Crystal & Space group & Case & Method & Remark & Site energy (0.9 Å from the fault's middle towards the cation face, in cubic stacking) [eV] & Site energy (1.6 Å from the fault's middle towards the anion face, in cubic stacking) [eV] & Site energy (4.1 Å from the fault's middle towards the anion face, in cubic stacking) [eV] \\
\hline
CSi & P63mc & As_C substitutional defect at a (0001) double Shockley SF (DSSF) with (6,2) stacking, polytype: 4H, Zhdanov order: toward the Si face, charge: +1, reference: same defect at the bulk cubic site on the polar fault's lower-energy side & PBEsol on rescaled r²SCAN geometries (VASP) & not checked against measurements; uncertain by about 0.01 eV from the potential step across the fault & 0.184 & 0.119 & 0.014 \\